Calculated properties

Co3 Pt1 Sc2 (R-3m) | r2SCAN | lightness (L*): 82 | CIELAB a*: 2 | color parameter b*: 5 | C* (CIELAB color): 5
Co2 F8 In1 Na1 (Cmmm) | r2SCAN+U | energy above the convex hull: 23 meV/atom | D_calc: 4.40 g cm⁻³